{"compound": "La2Pt3GeSi4", "space_group": "P-4m2", "method": "r2SCAN", "bare Drude plasma energy [eV]": 3.88, "lowest bare plasma energy over all polarisations [eV]": 2.52, "lowest plasmon frequency [eV]": 16.00, "percentage of solar radiation absorbed by an opaque slab [%]": 44, "fraction of daylight transmitted by a 10-nm-thick film [%]": 26, "width of the hyperbolic region [eV]": 0.00}
{"compound": "Li2PtH2", "space_group": "Immm", "method": "r2SCAN", "G [GPa]": 31.3, "Young modulus [GPa]": 77.9, "Poisson's coefficient ν": 0.24, "density [g/cm^3]": 7.12, "K [GPa]": 50.2, "Ranganathan–Ostoja-Starzewski anisotropy index": 1.0}
{"compound": "Cr3Se3S", "space_group": "Cm", "method": "HSE06", "computed band gap in one spin channel [eV]": 2.27}
{"compound": "CsCoAmSe3", "space_group": "Cmcm", "method": "r2SCAN+rVV10", "magnetic moment [Bohr magnetons per atom]": 0.00}
{"compound": "NaLiPuCl6", "space_group": "P-31c", "method": "r2SCAN+rVV10", "magnetisation μ0M [T]": 0.21}
{"compound": "Rb3Dy2TmO6", "space_group": "C2/m", "method": "r2SCAN", "remark": "4f levels left out", "computed energy gap [eV]": 4.10}
{"compound": "Ag2AuGa8", "space_group": "C2/m", "method": "r2SCAN", "mean atoms-in-molecules (AIM) basin volume for Ag [Å³]": 20.0, "mean atoms-in-molecules (AIM) basin volume for Au [Å³]": 23.6, "mean atoms-in-molecules (AIM) basin volume for Ga [Å³]": 17.6}
{"compound": "Ba2GdUO6", "space_group": "Fm-3m", "method": "r2SCAN+U", "conduction-band density-of-states effective mass [m_0]": 5.9, "conduction band effective density of states Nc at 300 K [cm⁻³]": 3.6e+20, "energy of the next same-spin conduction band above the lowest conduction band [eV]": 0.00, "exchange splitting between the conduction band minima of the two spin channels [eV]": 0.17, "hole density-of-states effective mass [m_0]": 34, "effective density of states in the valence band at 300 K [cm⁻³]": 5e+21}
{"compound": "ordered Ba2Sr0.25Ca0.75WO6", "space_group": "P-1", "method": "r2SCAN + SOC", "spin splitting of the valence band [meV]": 0.00, "VB spin-splitting coefficient α [eV Å]": 0.00, "conduction band spin-splitting energy [meV]": 0.00, "spin-splitting coefficient αCB [eV Å]": 0.00}
{"compound": "monoclinic CaGa2O4", "method": "r2SCAN shifted to the HSE06 gap", "n (λ = 589 nm, E at 7° to a)": 1.76, "refractive index at 589 nm for light polarized along b": 1.79, "RI at 589 nm (close to the ab-plane normal)": 1.80, "measured": "CaGa2O4 (phase not stated): refractive index = 1.751 (at 589 nm, least principal value)"}
{"compound": "SeICl", "space_group": "P1", "method": "r2SCAN+rVV10", "computed SOC-corrected minimum direct gap [eV]": 1.19}
{"compound": "Sc6Co2Sn", "space_group": "Immm", "method": "r2SCAN", "orbital-resolved DOS at EF for Sc 3d (eV⁻¹ per Sc atom)": 0.56, "orbital-resolved DOS at EF for Co 3d (eV⁻¹ per Co atom)": 0.31, "orbital-resolved DOS at EF for Sn 5s (eV⁻¹ per Sn atom)": 0.007, "orbital-resolved DOS at EF for Sn 5p (eV⁻¹ per Sn atom)": 0.058}
{"compound": "C9H20LiN3O2S", "space_group": "P-1", "method": "r2SCAN+rVV10", "computed lowest direct bandgap [eV]": 4.26}
{"compound": "YZr2Cu9", "space_group": "R-3m", "method": "r2SCAN", "electronic DOS at the Fermi energy [per eV per atom]": 0.71}
{"compound": "Tl2ReBr2Cl4", "space_group": "I4/mmm", "method": "r2SCAN+rVV10", "mean atoms-in-molecules (AIM) basin volume for Tl [Å³]": 29.9, "mean atoms-in-molecules (AIM) basin volume for Re [Å³]": 13.6, "mean atoms-in-molecules (AIM) basin volume for Br [Å³]": 30.9, "mean atoms-in-molecules (AIM) basin volume for Cl [Å³]": 27.1}
{"compound": "ScRh5In4", "space_group": "P4/mmm", "method": "r2SCAN", "3d orbital population per Sc atom (occupied states)": 1.7, "occupied Sc 3d band center relative to the Fermi level [eV]": -2.75, "4d orbital population per Rh atom (occupied states)": 8.5, "occupied Rh 4d band center relative to the Fermi level [eV]": -2.65, "5s orbital population per In atom (occupied states)": 1.0, "occupied In 5s band center relative to the Fermi level [eV]": -7.01}
{"compound": "Pd3InAl", "space_group": "P2_1/m", "method": "r2SCAN", "colour parameter L*": 79, "CIELAB a*": 1, "colour coordinate b*": 4, "CIELAB chroma C*": 5}
{"compound": "Rb3NiO3", "space_group": "Cmcm", "method": "r2SCAN+U", "conduction-band density-of-states effective mass [m_0]": 25, "conduction band effective density of states Nc at 300 K [cm⁻³]": 3.2e+21, "energy of the next same-spin conduction band above the lowest conduction band [eV]": 0.00, "effective mass of holes [m_0]": 28, "hole density-of-states effective mass [m_0]": 21, "effective density of states in the valence band at 300 K [cm⁻³]": 2.4e+21}
{"compound": "Tl3USb2Se6", "space_group": "C2/m", "method": "r2SCAN+rVV10", "absolute local spin moment on U including SOC [Bohr magnetons]": 2.41}
{"compound": "ordered SrGe0.5Si0.5", "space_group": "P2_1/m", "method": "r2SCAN", "bare Drude plasma energy [eV]": 2.41, "lowest bare plasma energy over all polarisations [eV]": 1.48, "lowest plasmon frequency [eV]": 11.98, "percentage of solar radiation absorbed by an opaque slab [%]": 63, "fraction of daylight transmitted by a 10-nm-thick film [%]": 31, "width of the hyperbolic region [eV]": 0.00}
{"compound": "Sc3NiPt2", "space_group": "P4/mmm", "method": "r2SCAN", "colour parameter L*": 72, "CIELAB a*": 6, "colour coordinate b*": 21, "CIELAB chroma C*": 22}
{"compound": "Hf2ZrNiPd3As4", "space_group": "Pm", "method": "r2SCAN", "Drude plasma frequency [eV]": 0.86, "vF,rms [×10⁵ m/s]": 2.22, "figure of merit ρ0λ [×10⁻¹⁶ Ω m²]": 166, "smallest principal plasma frequency [eV]": 0.62, "largest principal value of ωp [eV]": 0.97, "resistivity scaling figure of merit ρλ for the best axis [×10⁻¹⁶ Ω m²]": 119}
{"compound": "ordered Rb0.5Na0.5At", "space_group": "R-3m", "method": "HSE06", "computed energy gap [eV]": 3.62}
{"compound": "Y4SbSe2", "space_group": "Cmcm", "method": "r2SCAN+rVV10", "4p orbital population per Se atom (occupied states)": 4.5, "occupied Se 4p band center relative to the Fermi level [eV]": -5.11}